Simulation summary

the gas-phase protolysis Ru(Me-amd)2(CO)2 + HN(CH3)2 → Ru(N(CH3)2)(Me-amd)(CO)2 + HMe-amd (HMe-amd: N,N'-dimethylacetamidine, Me-amd: N,N'-dimethylacetamidinate) was studied in ωB97M-V//ωB97X-D3(BJ) (remark: this method missed its lab check on activation energies; the saddle lies below the separated products), where its enthalpy of activation at 298 K (singlet pathway, from separated reactants) equals -35.3 kJ/mol.